Simulation summary

Al2Au2Sn (No. 194) was studied in r2SCAN, with independent particles, where its Im(ñ) of the film at 193 nm equals 1.75, its n (film, λ = 193 nm) equals 0.91 and its thickness needed to block 193 nm light to OD 3 equals 65 nm.

rutile O2Pd was studied in r2SCAN, with independent particles, where its Im(ñ) of the film at 193 nm equals 1.91, its n (film, λ = 193 nm) equals 0.70 and its thickness needed to block 193 nm light to OD 3 equals 61 nm.

Within r2SCAN, with independent particles, Zr2Tc (Cmcm) is found to have an Im(ñ) of the film at 193 nm of 2.69, a n (film, λ = 193 nm) of 1.00 and a thickness needed to block 193 nm light to OD 3 of 41 nm.

PrSnZn (No. 62) was studied in r2SCAN, with independent particles, where its Im(ñ) of the film at 193 nm equals 2.24, its n (film, λ = 193 nm) equals 0.91 and its thickness needed to block 193 nm light to OD 3 equals 50 nm.